Relaxed structures from a DFT study of Mn on Al's site at the Al core of the 90° Shockley partial in AlAs (F-43m)

They can include metastable forms and reference structures, such as a clean host or a free molecule. Learned potentials proposed many of the starting structures, and made any amorphous part.

The defect in the dipole's cell (Al287As288Mn, charge -1, net moment 5 μB), relaxed in r2SCAN:
576
Lattice="19.6482 -19.728 0.0167 22.0094 19.728 -0.0284 0 0 16.0645" pbc="T T T"
As 20.449 -16.857 0.013
Al 22.748 -16.03 0.013
As 15.683 -13.563 0.019
As 22.64 -13.568 0.008
Al 18.008 -12.738 0.017
As 10.992 -10.275 0.027
As 17.978 -10.272 0.011
Al 20.301 -9.452 0.007
As 20.337 -6.989 0.006
Al 22.656 -6.163 0
Al 29.515 -6.239 0.016
Al 8.609 -6.14 0.019
As 29.553 -3.792 0.002
As 36.253 -3.756 0.019
As 8.52 -3.689 0.023
Al 3.826 -2.865 0.015
As 3.491 -0.412 0.043
Al 1.139 0.415 0.004
As 35.475 2.825 0.02
As 7.65 2.882 0.002
As 21.19 2.875 -0.01
Al 23.523 3.71 -0.012
Al 37.795 3.697 0
Al 16.686 3.766 0.001
As 30.656 6.108 0.035
As 16.758 6.208 0.008
As 23.635 6.17 -0.003
Al 19.052 7.012 0.001
Al 25.967 6.982 0.002
Al 32.996 6.96 0.014
As 12.157 9.437 -0.009
As 26 9.446 0.001
As 19.068 9.464 0.006
Al 14.458 10.237 0.026
Al 21.369 10.289 -0.002
Al 28.328 10.27 0.013
As 21.326 12.748 -0.004
As 28.298 12.734 -0.001
Al 16.707 13.524 0.007
Al 23.634 13.571 -0.008
As 23.522 16.03 -0.017
Al 18.869 16.845 -0.01
Al 7.958 0.409 0.083
Al 30.647 3.62 0.085
As 14.425 12.681 0.066
Al 31.845 -3.004 0.174
Al 13.955 0.63 0.259
As 32.248 -0.637 0.542
Al 11.656 0.616 1.422
As 12.27 -3.597 1.879
As 34.757 -0.515 1.938
Al 24.366 0.424 1.925
As 10.976 2.949 1.944
As 16.986 -16.849 2.025
Al 19.296 -16.021 2.024
As 19.181 -13.561 2.02
As 26.069 -13.521 1.996
Al 14.48 -12.768 2.028
Al 21.491 -12.741 2.015
As 14.477 -10.282 2.017
As 21.452 -10.28 2.013
As 28.337 -10.263 2.001
Al 23.759 -9.455 2.009
Al 30.655 -9.51 2.01
Al 9.831 -9.408 2.038
Al 16.813 -9.448 2.02
As 30.646 -7.079 2.01
As 16.852 -6.977 2.02
As 23.782 -6.997 2.008
As 9.844 -6.916 2.026
Al 19.19 -6.159 2.014
Al 26.09 -6.187 2.003
Al 12.197 -6.074 1.963
As 5.035 -3.676 2.033
As 19.323 -3.695 2.014
As 26.179 -3.727 1.997
Al 21.663 -2.86 1.999
Al 28.485 -2.935 2.002
Al 35.144 -2.916 2.041
Al 14.704 -2.817 1.989
As 28.795 -0.476 1.951
As 22.009 -0.409 1.977
Al 17.54 0.411 2.028
Al 39.344 0.423 1.981
As 4.232 2.87 2.007
As 17.769 2.872 2.006
As 24.694 2.874 1.986
Al 34.214 3.558 2.036
Al 20.07 3.708 2.006
Al 27.066 3.671 1.994
Al 6.493 3.76 1.972
Al 13.242 3.804 1.978
As 27.144 6.143 2.004
As 34.155 6.067 2.013
As 13.301 6.24 2.009
As 20.18 6.168 2.008
Al 8.714 7.028 1.97
Al 15.607 7 2.015
Al 22.489 7.001 2.006
Al 29.492 6.952 2.046
As 15.614 9.444 2.028
As 29.517 9.44 2.021
As 22.523 9.463 2.007
Al 17.908 10.269 2.014
Al 24.84 10.288 2.008
As 17.865 12.721 2.014
As 24.811 12.752 2.004
Al 20.156 13.558 2.005
Al 27.133 13.589 2.008
As 20.04 16.014 1.993
Al 22.329 16.851 1.988
As 22.023 19.308 1.977
Al 32.931 -6.26 2.108
Al 7.361 -2.796 2.059
As 15.268 -0.421 2.057
Al 4.639 0.423 2.062
As 31.774 2.76 2.133
As 32.891 -3.825 2.209
As 7 -0.35 2.187
Al 31.067 0.377 2.378
As 11.823 -0.396 3.708
Al 11.208 -2.764 3.936
Al 27.676 0.412 3.905
Al 35.882 0.402 3.905
As 20.446 -16.853 4.035
Al 22.745 -16.025 4.033
As 15.691 -13.562 4.03
As 22.633 -13.567 4.027
Al 18.015 -12.738 4.028
Al 24.93 -12.741 4.019
As 10.994 -10.285 4.038
As 17.984 -10.275 4.024
As 24.886 -10.289 4.018
Al 20.305 -9.454 4.021
Al 27.187 -9.485 4.01
Al 13.319 -9.411 4.02
As 20.339 -6.993 4.019
As 27.183 -7.047 4.013
As 13.341 -6.923 4.001
Al 29.5 -6.33 4.014
Al 22.655 -6.164 4.015
Al 15.697 -6.125 4.029
Al 8.688 -6.012 4.035
As 29.493 -3.913 3.992
As 36.288 -3.754 4.04
As 15.803 -3.658 4.038
As 22.775 -3.703 4.01
As 8.72 -3.494 4.038
Al 3.794 -2.876 4.029
Al 18.183 -2.851 4.023
Al 25.093 -2.88 4.002
As 3.442 -0.425 4.021
As 25.373 -0.423 3.98
As 38.242 -0.415 3.992
Al 1.127 0.42 4.009
Al 14.111 0.395 4.043
Al 20.913 0.423 4.021
As 28.211 2.835 4.027
As 14.333 2.868 3.968
As 21.211 2.877 4.009
As 35.485 2.85 4.029
As 7.569 3.019 4.003
Al 16.628 3.693 4.007
Al 23.54 3.71 3.998
Al 37.809 3.702 4.003
Al 9.869 3.798 3.962
As 9.86 6.242 3.968
As 16.725 6.153 4.018
As 23.651 6.175 4.008
Al 32.997 6.95 4.021
Al 12.159 7.026 4.009
Al 19.027 6.979 4.014
Al 25.982 6.998 4.009
As 19.054 9.437 4.016
As 12.153 9.462 4.015
As 26.025 9.472 4.012
Al 14.465 10.229 4.039
Al 21.355 10.272 4.015
Al 28.357 10.315 4.02
As 21.315 12.731 4.012
As 28.364 12.803 4.01
Al 16.722 13.524 4.03
Al 23.621 13.557 4.009
As 23.5 16.014 4
Al 18.894 16.856 4.004
As 18.575 -0.409 4.076
Al 30.634 3.604 4.129
As 30.653 6.094 4.075
As 14.447 12.665 4.072
Al 31.713 -3.035 4.22
Al 8.048 0.618 4.254
As 31.206 -0.617 4.742
Al 10.367 0.609 5.364
As 28.896 -0.615 5.76
As 34.866 -0.465 5.934
As 10.985 2.939 5.941
As 16.977 -16.847 6.048
Al 19.292 -16.022 6.047
As 19.175 -13.561 6.041
As 26.067 -13.523 6.041
Al 14.52 -12.728 6.038
Al 21.488 -12.743 6.038
As 14.496 -10.257 6.025
As 21.447 -10.282 6.033
As 28.34 -10.266 6.018
Al 23.755 -9.459 6.026
Al 30.651 -9.492 6.04
Al 9.832 -9.411 6.043
Al 16.828 -9.44 6.032
As 30.645 -7.055 6.043
As 16.866 -6.977 6.026
As 23.774 -7.003 6.025
As 9.844 -6.918 6.038
Al 19.2 -6.159 6.027
Al 26.084 -6.208 6.022
Al 12.192 -6.069 6.026
As 26.159 -3.756 6.016
As 5.011 -3.705 6.027
As 19.33 -3.7 6.024
As 12.254 -3.582 6.028
Al 28.473 -3.031 5.988
Al 21.667 -2.865 6.021
Al 35.141 -2.929 6.034
Al 7.325 -2.812 6.025
As 22.01 -0.415 6.034
Al 24.328 0.441 6.004
Al 39.37 0.429 5.992
As 4.221 2.874 6.031
As 17.75 2.869 6.019
As 24.675 2.888 6.017
Al 13.271 3.731 5.981
Al 20.063 3.698 6.014
Al 27.032 3.704 6.009
Al 6.492 3.756 6.033
As 13.294 6.184 6.001
As 20.174 6.161 6.021
As 27.133 6.167 6.025
As 34.204 6.156 6.031
Al 8.717 7.018 5.983
Al 15.595 6.981 6.026
Al 22.486 6.991 6.016
As 15.609 9.428 6.044
As 22.519 9.453 6.021
As 29.513 9.457 6.034
Al 17.908 10.248 6.026
Al 24.837 10.275 6.019
As 17.876 12.697 6.026
As 24.802 12.737 6.015
Al 20.161 13.553 6.022
Al 27.122 13.567 6.011
As 20.049 16.012 6.014
Al 22.336 16.853 6.014
As 22.056 19.315 6.011
Al 32.947 -6.281 6.095
Al 14.665 -2.796 6.065
As 6.75 -0.413 6.082
Al 4.48 0.412 6.061
Al 17.384 0.421 6.073
Al 34.298 3.689 6.051
Al 29.48 6.976 6.056
As 32.916 -3.843 6.163
As 15.01 -0.352 6.184
As 31.96 2.826 6.155
Al 32.63 0.442 6.433
As 10.206 -0.425 7.635
Al 10.841 -2.796 7.938
As 25.543 -0.415 7.943
Al 27.931 0.419 7.882
Al 35.974 0.393 7.917
Al 9.888 3.781 7.947
As 22.642 -13.562 8.047
Al 24.933 -12.708 8.042
As 17.98 -10.269 8.046
As 24.903 -10.256 8.037
Al 27.212 -9.453 8.028
Al 13.327 -9.433 8.037
Al 20.303 -9.45 8.042
As 13.367 -6.96 8.014
As 20.338 -6.986 8.04
As 27.23 -6.999 8.031
Al 22.658 -6.16 8.034
Al 29.541 -6.212 8.046
Al 8.613 -6.136 8.048
Al 15.714 -6.147 8.038
As 36.281 -3.789 8.03
As 8.522 -3.681 8.043
As 15.841 -3.688 8.037
As 22.787 -3.696 8.03
As 29.607 -3.746 8.034
Al 3.82 -2.87 8.048
Al 18.2 -2.867 8.037
Al 25.11 -2.862 8.015
As 18.549 -0.422 8.049
As 38.285 -0.431 8.006
Al 7.933 0.398 8.04
Al 20.873 0.425 8.025
As 7.64 2.873 8.006
As 21.188 2.877 8.03
As 28.244 2.859 7.992
As 14.413 3.02 8.013
Al 23.52 3.714 8.024
Al 37.81 3.707 8.035
Al 16.693 3.765 8.029
As 9.856 6.222 7.982
As 16.756 6.207 8.036
As 23.634 6.172 8.031
Al 12.164 6.991 8.008
Al 19.052 7.009 8.032
Al 25.965 6.985 8.035
Al 32.994 6.966 8.038
As 12.157 9.429 8.017
As 26 9.449 8.033
As 19.067 9.461 8.038
Al 21.368 10.284 8.031
Al 28.328 10.273 8.042
As 21.326 12.742 8.032
As 28.3 12.738 8.027
Al 16.722 13.492 8.031
Al 23.633 13.564 8.027
As 23.52 16.022 8.022
Al 18.89 16.832 8.023
As 20.451 -16.853 8.058
Al 22.749 -16.024 8.056
As 15.686 -13.557 8.053
Al 18.012 -12.734 8.051
As 10.992 -10.272 8.056
As 3.466 -0.42 8.115
Al 1.135 0.419 8.074
As 35.486 2.831 8.054
Al 30.646 3.627 8.109
As 30.655 6.112 8.063
Al 14.459 10.226 8.053
As 14.431 12.67 8.093
Al 31.929 -3.017 8.232
Al 13.976 0.621 8.256
As 32.488 -0.609 8.733
Al 11.632 0.629 9.298
As 34.77 -0.611 9.806
As 12.247 -3.586 9.901
As 28.827 -0.472 9.94
As 10.984 2.948 9.936
As 26.081 -13.542 10.033
As 21.454 -10.278 10.047
As 28.34 -10.278 10.03
Al 23.762 -9.452 10.046
Al 30.654 -9.522 10.038
As 30.642 -7.089 10.04
As 23.788 -6.993 10.04
Al 19.19 -6.16 10.049
Al 26.097 -6.184 10.034
Al 12.191 -6.068 9.989
As 26.191 -3.721 10.023
Al 21.662 -2.86 10.034
Al 28.5 -2.933 10.03
Al 14.681 -2.815 10.025
As 22.009 -0.409 10.02
Al 24.363 0.427 9.961
Al 39.332 0.43 10.032
As 4.254 2.868 10.043
As 17.752 2.871 10.045
As 24.691 2.877 10.02
Al 6.526 3.734 10.006
Al 20.058 3.705 10.043
Al 27.062 3.675 10.026
Al 13.244 3.811 9.996
As 27.142 6.146 10.037
As 34.152 6.079 10.04
As 13.3 6.244 10.034
As 20.173 6.166 10.043
Al 8.725 7.009 9.997
Al 15.608 6.997 10.044
Al 22.484 6.998 10.041
As 22.52 9.46 10.042
Al 17.909 10.263 10.049
Al 24.839 10.284 10.042
As 24.81 12.748 10.039
Al 20.158 13.552 10.041
Al 27.132 13.582 10.039
As 20.041 16.01 10.035
Al 22.33 16.849 10.029
As 22.008 19.305 10.038
As 16.989 -16.844 10.063
Al 19.302 -16.016 10.065
As 19.181 -13.558 10.057
Al 14.481 -12.764 10.061
Al 21.492 -12.738 10.053
As 14.476 -10.28 10.053
Al 9.83 -9.41 10.068
Al 16.812 -9.448 10.055
As 16.853 -6.978 10.058
As 9.842 -6.92 10.054
Al 32.934 -6.309 10.143
As 5.032 -3.682 10.063
As 19.322 -3.696 10.053
Al 35.15 -3.042 10.055
Al 7.36 -2.822 10.084
As 15.189 -0.408 10.13
Al 4.659 0.421 10.095
Al 17.484 0.412 10.082
Al 34.203 3.58 10.057
Al 29.489 6.957 10.075
As 15.614 9.44 10.059
As 29.515 9.443 10.051
As 17.866 12.716 10.054
As 7.04 -0.369 10.178
As 31.765 2.782 10.166
As 32.891 -3.876 10.269
Al 31.067 0.406 10.444
As 11.571 -0.355 11.599
Al 27.702 0.406 11.917
As 24.889 -10.298 12.049
Al 27.19 -9.496 12.041
As 27.181 -7.057 12.042
As 13.334 -6.912 12.032
Al 29.498 -6.341 12.047
Al 22.656 -6.165 12.045
As 29.484 -3.923 12.021
As 22.779 -3.705 12.037
Al 25.097 -2.879 12.027
Al 11.158 -2.753 11.953
As 25.394 -0.423 12
As 38.118 -0.422 11.976
Al 35.731 0.408 11.968
As 14.293 2.881 12.007
As 21.202 2.875 12.043
As 35.456 2.856 12.049
As 7.635 2.978 12.034
Al 16.601 3.689 12.042
Al 23.534 3.707 12.033
Al 37.798 3.695 12.033
Al 9.929 3.772 12.002
As 9.871 6.222 11.995
As 23.647 6.172 12.042
Al 12.162 7.023 12.042
Al 19.019 6.978 12.049
Al 25.979 6.993 12.044
As 12.152 9.458 12.045
As 26.022 9.466 12.045
Al 21.354 10.272 12.05
As 21.315 12.732 12.049
As 28.357 12.794 12.042
Al 23.623 13.558 12.044
As 23.506 16.017 12.037
Al 18.873 16.852 12.033
As 20.461 -16.853 12.069
Al 22.762 -16.027 12.067
As 15.68 -13.569 12.064
As 22.639 -13.571 12.059
Al 24.94 -12.751 12.052
Al 18.007 -12.743 12.062
As 10.993 -10.281 12.07
As 17.98 -10.279 12.057
Al 20.302 -9.458 12.054
Al 13.316 -9.403 12.053
As 20.34 -6.996 12.05
Al 15.692 -6.12 12.062
Al 8.681 -6.035 12.066
As 36.27 -3.758 12.097
As 15.788 -3.652 12.073
As 8.703 -3.528 12.063
Al 3.804 -2.878 12.065
Al 18.171 -2.852 12.057
As 3.472 -0.424 12.061
As 18.548 -0.407 12.113
Al 1.143 0.42 12.052
Al 13.926 0.42 12.069
Al 20.896 0.422 12.057
As 28.213 2.833 12.054
As 30.648 6.109 12.105
As 16.716 6.151 12.053
Al 32.994 6.955 12.056
As 19.051 9.437 12.054
Al 14.466 10.215 12.075
Al 28.353 10.308 12.054
As 14.446 12.647 12.115
Al 16.716 13.514 12.07
Al 8.14 0.577 12.202
Al 30.624 3.627 12.165
Al 31.7 -3.047 12.265
As 31.174 -0.627 12.735
Mn 10.494 0.547 13.58
As 28.882 -0.63 13.79
As 28.34 -10.28 14.049
As 26.145 -3.764 14.042
Al 28.457 -3.048 14.021
Al 21.669 -2.867 14.049
As 34.786 -0.457 14.013
Al 24.345 0.435 14.029
Al 39.294 0.418 14.002
As 24.677 2.884 14.046
As 10.986 2.959 14.019
Al 20.05 3.695 14.045
Al 27.036 3.695 14.045
Al 13.253 3.761 14.031
As 13.299 6.208 14.041
Al 8.73 7.003 14.015
Al 22.483 6.989 14.049
As 24.807 12.74 14.048
Al 27.128 13.571 14.047
As 20.036 16.024 14.045
Al 22.328 16.858 14.041
As 22.009 19.316 14.018
As 16.965 -16.852 14.071
Al 19.286 -16.029 14.072
As 19.17 -13.568 14.071
As 26.082 -13.545 14.066
Al 14.514 -12.728 14.073
Al 21.484 -12.749 14.067
As 14.492 -10.256 14.056
As 21.444 -10.288 14.063
Al 23.751 -9.464 14.054
Al 30.649 -9.501 14.072
Al 9.832 -9.413 14.079
Al 16.825 -9.441 14.063
As 30.634 -7.067 14.078
As 16.865 -6.978 14.055
As 23.769 -7.009 14.054
As 9.841 -6.921 14.073
Al 32.935 -6.29 14.13
Al 19.199 -6.161 14.057
Al 26.078 -6.217 14.051
Al 12.182 -6.049 14.054
As 5.026 -3.696 14.063
As 19.331 -3.702 14.051
As 12.221 -3.555 14.055
Al 35.1 -2.917 14.088
Al 7.349 -2.824 14.062
Al 14.636 -2.786 14.094
As 6.883 -0.394 14.102
As 22.023 -0.419 14.052
Al 4.564 0.417 14.074
Al 17.325 0.424 14.093
As 4.25 2.873 14.058
As 17.731 2.868 14.05
Al 6.53 3.73 14.068
Al 34.276 3.685 14.093
As 20.169 6.159 14.054
As 27.135 6.161 14.057
As 34.199 6.154 14.064
Al 15.6 6.989 14.065
Al 29.479 6.976 14.095
As 15.612 9.435 14.084
As 22.519 9.453 14.054
As 29.512 9.456 14.069
Al 17.908 10.259 14.063
Al 24.838 10.276 14.053
As 17.87 12.71 14.071
Al 20.155 13.563 14.055
As 32.888 -3.859 14.203
As 14.917 -0.332 14.194
As 31.937 2.84 14.174
Al 32.513 0.439 14.458
As 10.212 -0.447 15.873
Al 27.947 0.405 15.931
As 13.362 -6.952 16.039
Al 25.109 -2.865 16.048
Al 10.837 -2.801 16.015
As 18.554 -0.421 16.041
As 25.551 -0.42 15.975
As 38.243 -0.425 16.033
Al 20.88 0.424 16.036
Al 35.9 0.363 16.05
As 28.248 2.85 16.028
Al 9.899 3.798 16.008
As 9.855 6.237 16.034
Al 24.931 -12.715 16.059
As 24.895 -10.265 16.062
Al 27.202 -9.467 16.056
Al 13.325 -9.428 16.068
As 27.208 -7.019 16.062
Al 15.712 -6.144 16.064
As 15.839 -3.685 16.053
As 22.785 -3.698 16.059
Al 18.2 -2.865 16.061
As 14.404 3.026 16.052
Al 12.164 6.999 16.051
